First-principles data

clean (110) surface of tungsten, Mo(CO)6 adsorbed on a full inhibitor layer of ethanethiol (bound by EtSH → C2H5S* + ½ H2; 6.1 per nm²), less one molecule per cell,, slab cell with a surface area of 1.48 nm² | rev-vdW-DF2//r2SCAN+rVV10 (remark: not checked against measurements) | molecular adsorption energy (negative if bound): -0.22 eV
amorphous SiO2 surface with an OH density of 4.1 nm⁻², (ethylcyclopentadienyl)(pyrrolyl)ruthenium adsorbed on a full inhibitor layer of bis(dimethylamino)dimethylsilane (bound by SiMe2(NMe2)2 + H* → SiC4H12N* + C2H7N; 2.1 per nm²), slab cell with a surface area of 1.45 nm² | optB88-vdW//r2SCAN+rVV10 (remark: not checked against measurements; one patch of a glass that a learned potential made; the slab has a lower form) | molecular adsorption energy (negative if bound): -0.96 eV